HSE predicts that Si on Ti's site in tetragonal PbTiO3 (P4mm) (remark: this charge state isn't settled) has a nearest-neighbour Si–O distance, charge state +2 of 1.63 angstrom and a displacement of Si from the lattice site in charge state +2 of 0.02 angstrom.
r²SCAN gives Si on Sn's site in Zn2SnO4 (P4122) a nearest-neighbour Si–O distance, charge state 0 of 1.79 angstrom and a displacement of Si from the lattice site in charge state 0 of 0.04 angstrom.
DD-RSH-CAM gives interstitial Si in monoclinic HfO2 (P21/c) a nearest-neighbour Si–O distance, charge state -2 of 1.82 angstrom.